| formula | system | theory | remark | result |
|---|---|---|---|---|
| excess carbon atom in a-TiSi | in one cell, at the most stable site, with nearby atoms Si 1.84, Ti 2.04, Ti 2.09, Ti 2.19, Ti 2.20, Ti 2.32 Å away, without zero-point energy | r2SCAN | not checked against measurements; a learned potential made the glass | solution energy at the most stable site (per atom, from diamond) -0.76 eV |
| excess carbon atom in a-Ru$_{50}$Ta$_{50}$ | in one cell, at the most stable site, with nearby atoms Ru 2.10, Ta 2.14, Ta 2.15, Ru 2.17, Ta 2.17, Ta 2.21 Å away, without zero-point energy | r2SCAN | not checked against measurements; a learned potential made the glass | solution energy at the most stable site (per atom, from diamond) -1.01 eV |
| excess fluorine atom in a-TaN | one simulation cell, energetically preferred site, three Ta atoms at 2.11, 2.12 and 2.49 Å, ZPE neglected | RPBE on rescaled r2SCAN geometries | not checked against measurements; a learned potential made the glass | incorporation energy per atom at the most stable site (F$_2$ gas reference) -3.39 eV |
| excess nitrogen atom in a-Ru$_{50}$Ta$_{50}$ | in one cell, at the most stable site, with nearby atoms Ta 2.03, Ta 2.07, Ta 2.15, Ta 2.22, Ta 2.22 Å away, without zero-point energy | r2SCAN | not checked against measurements; a learned potential made the glass | incorporation energy per atom at the most stable site (N$_2$ gas reference) -2.04 eV |
| excess oxygen atom in a-W$_{36}$Si$_{14}$N$_{50}$ | in one cell, at the most stable site, with nearby atoms Si 1.66, W 2.16, W 2.60, W 2.61 Å away, without zero-point energy | r2SCAN | not checked against measurements; a learned potential made the glass | energy of solution per solute atom at the most favorable site with respect to gas-phase triplet O$_2$ -4.02 eV |
| excess hydrogen atom in a-Ta$_{50}$N$_{32}$O$_{18}$ | one simulation cell, energetically preferred site, three Ta atoms at 2.00, 2.03 and 2.03 Å, ZPE neglected | RPBE on rescaled r2SCAN geometries | not checked against measurements; a learned potential made the glass | incorporation energy per atom at the most stable site (H$_2$ gas reference) -0.43 eV |
| excess chlorine atom in a-Ti$_{37}$Al$_{27}$C$_{36}$ | in one cell, at the most stable site, with nearby atoms Ti 2.41, Al 2.43, Ti 2.56, Ti 2.67, Ti 3.06 Å away, without zero-point energy | r2SCAN | not checked against measurements; a learned potential made the glass | incorporation energy per atom at the most stable site (Cl$_2$ gas reference) -1.07 eV |
| excess hydrogen atom in a-WN | one simulation cell, energetically preferred site, three N atoms at 1.03, 2.38 and 2.49 Å, ZPE neglected | PBEsol on rescaled r2SCAN geometries | not checked against measurements; a learned potential made the glass | incorporation energy per atom at the most stable site (H$_2$ gas reference) -0.44 eV |
| excess chlorine atom in a-Ru$_{50}$Ta$_{50}$ | in one cell, at the most stable site, with nearby atoms Ta 2.48, Ru 2.49, Ta 2.49, Ta 2.51, Ta 2.59 Å away, without zero-point energy | PBEsol on rescaled r2SCAN geometries | not checked against measurements; a learned potential made the glass | incorporation energy per atom at the most stable site (Cl$_2$ gas reference) 0.62 eV |
| excess chlorine atom in a-WSi$_2$ | in one cell, at the most stable site, with nearby atoms W 2.36, W 2.40, Si 2.82 Å away, without zero-point energy | RPBE on rescaled r2SCAN geometries | not checked against measurements; a site's energy may be too low, if the glass itself settled; a most stable site has a host atom moved to another place, and a lower one may have been missed; a learned potential made the glass | incorporation energy per atom at the most stable site (Cl$_2$ gas reference) 0.76 eV |
| excess oxygen atom in a-Ta$_4$N | in one cell, at the most stable site, with nearby atoms Ta 2.11, Ta 2.12, Ta 2.14, Ta 2.16, Ta 2.20 Å away, without zero-point energy | r2SCAN | not checked against measurements; a learned potential made the glass | energy of solution per solute atom at the most favorable site with respect to gas-phase triplet O$_2$ -4.34 eV |
| excess chlorine atom in a-Ta$_{36}$Si$_{14}$N$_{50}$ | in one cell, at the most stable site, with nearby atoms Ta 2.49, Si 2.63, N 2.67, N 2.73, N 2.74, N 2.78, Ta 2.79, N 2.83, N 2.84, Ta 2.84 Å away, without zero-point energy | r2SCAN | not checked against measurements; the glass itself settled at a site, which makes this unsure; a learned potential made the glass | incorporation energy per atom at the most stable site (Cl$_2$ gas reference) -0.30 eV |
| excess boron atom in a-MoN | in one cell, at the most stable site, with nearby atoms N 1.42, N 1.44, N 1.48, Mo 2.41, Mo 2.55, Mo 2.66 Å away, without zero-point energy | PBEsol on rescaled r2SCAN geometries | not checked against measurements; a learned potential made the glass | solution energy at the most stable site (per atom, from α-rhombohedral B) -0.94 eV |
| excess fluorine atom in a-Ta$_{36}$Si$_{14}$N$_{50}$ | in one cell, at the most stable site, with nearby atoms Ta 2.05, Ta 2.19, N 2.42 Å away, without zero-point energy | PBEsol on rescaled r2SCAN geometries | not checked against measurements; a learned potential made the glass | incorporation energy per atom at the most stable site (F$_2$ gas reference) -3.80 eV |
| excess oxygen atom in a-Mo$_2$C | one cell, deepest site, neighbors: Mo (2.03 Å), Mo (2.05 Å), Mo (2.09 Å), Mo (2.10 Å), ZPE excluded | RPBE on rescaled r2SCAN geometries | not checked against measurements; a learned potential made the glass | energy of solution per solute atom at the most favorable site with respect to gas-phase triplet O$_2$ -2.05 eV |
| an extra F atom in amorphous TiN | in one cell, at the most stable site, with nearby atoms Ti 2.06, Ti 2.12, Ti 2.20 Å away, without zero-point energy | RPBE on rescaled r2SCAN geometries | not checked against measurements; a learned potential made the glass | incorporation energy per atom at the most stable site (F$_2$ gas reference) -3.42 eV |